First-principles data

4H-SiC, Mo interstitial, 4H, charge q = 0, n_def = 1 × 10²⁰ cm⁻³, isotropic average
functional: PBEsol (partly with r2SCAN force constants) + T-matrix and Boltzmann transport
remark: the same calculation in r2SCAN missed its lab check; from a small supercell, whose images affect the defect strongly; the force constants are rough
lattice thermal conductivity at 300 K (free paths limited by boundaries to 20 nm): 20.3 W/(m K)
lattice thermal conductivity at 300 K (free paths limited by boundaries to 100 nm): 38.0 W/(m K)
lattice thermal conductivity at 300 K (free paths limited by boundaries to 1000 nm): 65.3 W/(m K)